Within HSE06, O at an interstitial site near the interface between (11-20)-oriented 4H-SiC and its SiO2 overlayer (site in a-SiO2 at 0.6 Å from interface no. 1, coordinated by 2 Si in the +2 state and by 2 Si in the -2 state) (remark: one site in one model; its rebonding leaves an atom further out short of a bond; the defect moves or rebonds away from this site; not converged with the cell's size; its depth differs with its charge; this method missed its lab check) is found to have a 0/-2 CTL referenced to the 4H-SiC VBM of 2.46 eV, a 0/-2 defect level measured down from the conduction-band bottom of 4H-SiC of 0.67 eV, a Fermi level above the amorphous SiO2 VBM at which charge states 0 and -2 have equal formation energy of 4.86 eV and an Ec − E(0/-2), amorphous SiO2 of 2.61 eV.